Simulation summary

Formula  Case  Functional  Remark  Transition level above valence band of amorphous Si3N4 (+3/+2) [eV]
N vacancy near the interface of SiO2 on Si3N4 (model 2)  at a depth of 6.3 Å in amorphous Si3N4 from interface 2, 3-fold coordinated by Si  HISS  one site in one model; its rebonding leaves an atom further out short of a bond; the same calculation in HSE06 missed its lab check  1.13